Simulation summary

formula & case & functional & remark & longitudinal wave velocity along the c axis at constant electric displacement [km/s] \\
\hline
wurtzite Ga0.75Sc0.25N with In on 12.5% of the cation sites & stress-free, one quasi-random Ga30Sc12In6N48 cell & DFT-r2SCAN & not checked against measurements & 7.02 \\
w-AlN:Gd with Gd at 33.3% of cation sites & (0001) thin film under +1% biaxial strain, one quasirandom Al₃₂Gd₁₆N₄₈ supercell & DFT-r2SCAN & not checked against measurements & 6.88 \\